formula; system; method; remark; result
amorphous HfO₂ surface with an OH density of 6.7 nm⁻²; "reaction Hf(NMe2)4 → HfC8H24N4(H)* (in which the surface's O-H bond parts, with what it took from the surface in brackets; Hf(NMe2)4 = tetrakis(dimethylamido)hafnium) at a full inhibitor layer of imidazole (bound by imidazole + OH* → C3H3N2* + H2O; 3.3 per nm²), less one molecule per cell,, supercell area 1.19 nm², p_gas = 10 Pa"; transition-state theory on optB88-vdW//r²SCAN+rVV10; "not checked against measurements; from a constrained structure, not a true saddle; one patch of a glass that a learned potential made; the product can fall back, so it assumes a further step that takes 1 s; with estimated vibrations"; "log10 of the net rate per site in s⁻¹, ignoring competing reactions (150 °C) 3.3; log10 of the net rate per site in s⁻¹, ignoring competing reactions (250 °C) 0.3; log10 of the net rate per site in s⁻¹, ignoring competing reactions (350 °C) -3.1"
amorphous SiO2 with 4.1 OH per nm²; reaction OH* + Si(nBu)(OH)3 → C4H11O3Si* + H2O (Si(nBu)(OH)3 = butyltrihydroxysilane), 1.45 nm² cell, gas at 10 Pa; transition-state theory on HSE06-D3(BJ)//r²SCAN+rVV10; "r2SCAN+rVV10 missed its lab check on sticking probabilities; a higher saddle may lie on the way; one patch of a glass that a learned potential made; the adsorbed and transition states count from slightly different forms of the surface; the reference surface relaxed to a lower form; the slab has a lower form"; "log10 of the net rate per site in s⁻¹, ignoring competing reactions (150 °C) -4.7; log10 of the net rate per site in s⁻¹, ignoring competing reactions (250 °C) -4.2; log10 of the net rate per site in s⁻¹, ignoring competing reactions (350 °C) -4.2; log10 of the net rate per site in s⁻¹, ignoring competing reactions (450 °C) -4.2"
bare TiN(100); "GaCl3 adsorbed on a full inhibitor layer of aniline (bound by aniline → C6H6N* + ½ H2; 4.5 per nm²), 1.78 nm² cell"; transition-state theory on rev-vdW-DF2//r²SCAN+rVV10; "not checked against measurements; its electronic state is in doubt; with estimated vibrations"; "Arrhenius activation energy of molecular desorption (250 °C) 0.71 eV; log10 of the rate constant of molecular desorption in s⁻¹ (150 °C) 8.9; log10 of the rate constant of molecular desorption in s⁻¹ (250 °C) 10.6; log10 of the rate constant of molecular desorption in s⁻¹ (350 °C) 11.7"
bare (110) face of tungsten; "isopropoxodimethylaluminium adsorbed on a full inhibitor layer of butanethiol (bound by BuSH → C4H9S* + ½ H2; 6.1 per nm²), supercell area 1.48 nm², p_gas = 10 Pa"; transition-state theory on rev-vdW-DF2//r²SCAN+rVV10; "not checked against measurements; with estimated vibrations"; log10 of the equilibrium fractional coverage by the intact molecule, ignoring reactions (250 °C) -11.2
native oxide of molybdenum, modeled as amorphous MoO₃ with 4.1 OH per nm²; reaction Mo(C6H6)2 → Mo(C6H6)* + C6H6, 1.46 nm² of surface per supercell; HSE06-D3(BJ)//r²SCAN+rVV10; "r2SCAN+rVV10 missed its lab check on barriers; a higher saddle may lie on the way; a lower path may exist; a structure isn't fully relaxed; from a constrained structure, not a true saddle; its electronic state is in doubt; one patch of a glass that a learned potential made; other bonds change too; the path was followed in a higher electronic state"; transition-state energy (relative to the separated reactants) -0.92 eV
bare (111) face of copper; "reaction AlEt3 → C6H14Al* + H* (by C-H scission; AlEt3 = triethylaluminium) at a full inhibitor layer of butanethiol (bound by BuSH → C4H9S* + ½ H2; 6.1 per nm²), supercell area 1.48 nm², p_gas = 10 Pa"; transition-state theory on optB88-vdW//r²SCAN+rVV10; "not checked against measurements; a surface atom is drawn up, over an unknown barrier; from a constrained structure, not a true saddle; with estimated vibrations"; log10 of the rate constant of the reaction from the adsorbed state in s⁻¹ (250 °C) -14.1
amorphous TiO₂ surface with 4.1 OH per nm², after Mo(cht)(CO)₃ adsorption via H transfer from O-H* to cht, giving O-Mo(CO)₃(cht·H)*; H2 adsorbed, 1.46 nm² of surface per supercell; r²SCAN+rVV10; one patch of a glass that a learned potential made; "shortest distance from the molecule's H to the surface's Ti 2.64 Å; net Bader charge of the adsorbed molecule 0.00 e"
bare Ru(0001); "tricarbonyl(trimethylenemethane)ruthenium adsorbed on a full inhibitor layer of hexafluoroacetylacetone (enol) (bound by Hhfac → C5HO2F6* + ½ H2; 2.5 per nm²), 1.57 nm² cell"; r²SCAN+rVV10; not checked against measurements; molecular adsorption energy (negative if bound) -0.49 eV
β-Si₃N₄(0001) with 6.0 Si-H/nm² and 6.0 NH/nm²; tetrakis(dimethylamido)hafnium adsorbed, supercell area 1.50 nm², p_gas = 10 Pa; transition-state theory on ωB97M-V//r²SCAN+rVV10; not checked against measurements; log10 of the equilibrium fractional coverage by the intact molecule, ignoring reactions (250 °C) -8.0
wurtzite CoO(0001) with 5.7 bridging OH per nm² (a model of cobalt's native oxide), carrying the product of Ru(dmbd)(CO)3 → Ru(dmbd)(CO)2* + CO; H2 adsorbed, supercell area 1.40 nm², p_gas = 10 Pa; transition-state theory on optB88-vdW//r²SCAN+rVV10; "not checked against measurements; this method nearly closes the oxide's gap"; log10 of the equilibrium fractional coverage by the intact molecule, ignoring reactions (250 °C) -7.7
bare (110) face of molybdenum; "reaction Ru(cymene)(chd) → C16H21Ru* + H* (by C-H scission; Ru(cymene)(chd) = (1,3-cyclohexadiene)(p-cymene)ruthenium), supercell area 1.12 nm², p_gas = 10 Pa"; transition-state theory on optB88-vdW//r²SCAN+rVV10; "r2SCAN+rVV10 missed its lab check on sticking probabilities; crowded by its periodic images; the adsorbed molecule has a nearly broken bond"; "Arrhenius activation energy of the reaction from the adsorbed state (250 °C) 1.73 eV; log10 of the rate constant of the reaction from the adsorbed state in s⁻¹ (250 °C) -3.9"
amorphous Al₂O₃ surface with an OH density of 7.2 nm⁻²; "GaCl3 adsorbed on a full inhibitor layer of aniline (bound by aniline + OH* → C6H6N* + H2O; 4.5 per nm²), supercell area 1.11 nm², p_gas = 10 Pa"; transition-state theory on ωB97M-V//r²SCAN+rVV10; "not checked against measurements; one patch of a glass that a learned potential made; the slab has a lower form; with estimated vibrations"; log10 of the equilibrium fractional coverage by the intact molecule, ignoring reactions (250 °C) -10.1
disordered RuO2 layer on Ru(0001), with 3.8 OH per nm² (a model of ruthenium's native oxide); "reaction O-H* + Ru(tmm)(CO)3 → O-Ru(CO)3(tmm·H)* (Ru(tmm)(CO)3 = tricarbonyl(trimethylenemethane)ruthenium) at a full inhibitor layer of (dimethylamino)trimethylsilane (bound by SiMe3(NMe2) + H* → SiC3H9* + C2H7N; 2.5 per nm²), 1.57 nm² cell, gas at 10 Pa"; transition-state theory on optB88-vdW//r²SCAN+rVV10; "not checked against measurements; a surface atom is drawn up, over an unknown barrier; from a constrained structure, not a true saddle; its electronic state is in doubt; one patch of a glass that a learned potential made; the product can fall back, so it assumes a further step that takes 1 s; the true top may be higher; with estimated vibrations"; log10 of the net rate per site in s⁻¹, ignoring competing reactions (150 °C) -22.1